1. Al3Ru2 (I4/mmm, No. 139), unsupported nanowire of diameter 0.63 nm with its axis along [110], made, 10-atom Al6Ru4 repeat unit: PBEsol on rescaled r2SCAN geometries maximum magnetic moment per atomic site 0.29 μB, lowest signed atom-resolved magnetic moment (positive along the largest moment) 0.00 μB, net total of the atom-resolved magnetic moments (10-atom cell) 1.16 μB
2. Al3Ti (I4/mmm, No. 139), unsupported nanowire of diameter 1.02 nm with its axis along [100], made, D0₂₂ structure, 20 atoms per repeat, Al15Ti5: PBEsol on rescaled r2SCAN geometries (remark: functionals differ widely on its moments) maximum magnetic moment per atomic site 0.28 μB, lowest signed atom-resolved magnetic moment (positive along the largest moment) 0.00 μB, net total of the atom-resolved magnetic moments (20-atom cell) 0.87 μB